Task: estimate the MS0 result for a neutral Sb-on-In antisite (next to 1 As, 2 P and 1 Sb) in In₈P₆AsSb (Amm2) (vs. pure elements, 32 atoms/cell) (remark: doubtful: it includes the strain energy of another functional's geometry).
Answer: defect formation enthalpy ΔHf 2.12 eV

Task: estimate the AM05 result for a substitutional Ti impurity at the Sc site (12-fold site) in Sc₆RhAs₂ (P31m) (substitution level 1/18) (remark: doubtful: it includes the strain energy of another functional's geometry).
Answer: substitutional energy 0.19 eV

Q: What does PBEsol+DMFT give for Cu2Sb-type manganese aluminum germanide?
A: The largest paramagnetic-state d-shell local moment at long times is 1.843 μ_B and the max. d-shell μ_inst is 2.509 μ_B.

Q: What does PET-MAD-S 1.6 (machine-learned potential) give for Nb3V (Fm-3m)?
A: The softest optical mode frequency at q = 0 (negative if unstable) is 151.7 cm-1.

Q: What does r2SCAN meta-GGA give for neutral N at an interstitial site in Y₄AsTe₃ (Cmmm) (vs. pure elements, 32 atoms/cell)?
A: The defect formation enthalpy ΔHf is -1.34 eV.

Task: estimate the HISS result for Ta substituting for Zr (next to 3 S and 3 Se) in a sheet of Zr2TiS3Se3 (1 in 6) (remark: doubtful: the run may have ended in a false, metastable or unconverged electronic or spin state).
Answer: calculated largest gap near EF 1.085 eV, calculated occupied-unoccupied gap 1.085 eV and maximum local spin moment 0.790 μ_B

Task: estimate the HSE06 hybrid DFT result for Cd₄SSe₃ (Pmm2).
Answer: calculated largest gap near EF 1.564 eV and calculated occupied-unoccupied gap 1.564 eV

Q: What does HSE06 hybrid DFT give for the (110) surface of Zr2VN2 (C2/m) (16.4 Å film)?
A: The E_vac − EF is 2.77 eV.

Q: What does PBEsol+SOC give for Co₃NiAg₂Al₆ (I4mm) (remark: doubtful: it includes the strain energy of another functional's geometry)?
A: The Co₂AgAl₃–Ni₂AgAl₃ mixing energy (P4/mmm endmembers as reference) is 7.497 meV atom⁻¹.

Task: estimate the GGA-PBEsol result for the (110) surface of BeCdSe₂ (I-42d) (thickness t = 6.0 Å).
Answer: E_vac − E_CBM 3.71 eV

Q: What does PET-OMat-S (machine-learned potential) give for the (11-20) surface of CaZn (R-3m) (thickness t = 10.9 Å)?
A: The surface formation energy is 0.57 J/m².

Task: estimate the r2SCAN meta-GGA result for the (11-20) surface of LaNiGe (P6₃/mmc) (thickness t = 6.2 Å).
Answer: mean nearest-neighbour distance 2.572 angstrom, extent of the slab's atomic coordinates along the surface normal 4.174 angstrom and minimum nearest-neighbour distance 2.305 angstrom

Q: What does PBEsol+DMFT give for Co substituting for Ir in IrO2 (P42/mnm) (12.5% Co)?
A: The largest paramagnetic-state d-shell local moment at long times is 0.182 μ_B and the max. d-shell μ_inst is 1.204 μ_B.

Q: What does GGA-PBEsol give for the (11-20) surface of Ba₂Pd₆AlSb (R-3m) (thickness t = 6.8 Å) (remark: doubtful: the cells may differ in a second way, such as a distortion that only some of them made, so their differences needn't come from the stated change)?
A: The E_vac − EF is 3.94 eV.

Q: What does r2SCAN+D3(BJ) give for Ta₃Te₂ (I4/mmm)?
A: The mean atomic volume is 22.1 Å³ per atom.

Task: estimate the r2SCAN meta-GGA result for Fe₄Co₃Ni (Pmmm).
Answer: magnetization M 2.26 μB per atom